Simulation summary

Compound & Case & Functional & Remark & lg(r$_{net}$ / s⁻¹) per site, competing pathways excluded, T = 150 °C & lg(r$_{net}$ / s⁻¹) per site, competing pathways excluded, T = 250 °C & lg(r$_{net}$ / s⁻¹) per site, competing pathways excluded, T = 350 °C & lg(r$_{net}$ / s⁻¹) per site, competing pathways excluded, T = 450 °C \\
\hline
non-crystalline HfO$_2$ with 6.7 surface OH groups per square nanometer & reaction C3H9OSi* + H* → C3H10OSi at a full inhibitor layer of hexamethyldisilazane (bound by SiMe3(NHSiMe3) + H* → SiC3H9* + SiC3H11N; 2.5 per nm²), 1.19 nm² of surface per supercell & transition-state theory on r2SCAN+rVV10 & this method missed its lab check on layers' densities and losses; one patch of a glass that a learned potential made & -7.8 & -2.9 & 0.4 & 2.8 \\